Calculated properties

monoclinic Zn₃S₂Te in Cc, monoclinic, Br atom occupying a S lattice site (Br_S) (site 1 of 2), 1 in 12 by r²SCAN → cell parameter a 6.961 Å, cell length b 12.03 Å, c-axis length 6.931 Å, average distance from the dopant site to its 4 nearest neighbors 2.682 Å, volume change per atom 2.676 %
rhombohedral Cu₇Ag₂ in R3̄, rhombohedral, Pd atom occupying a Cu lattice site (Pd_Cu) (next to 6 Ag and 6 Cu), 1 in 28 by r²SCAN → cell parameter a 4.604 Å, c-axis length 19.08 Å, average distance from the dopant site to its 12 nearest neighbors 2.683 Å, volume change per atom 0.916 %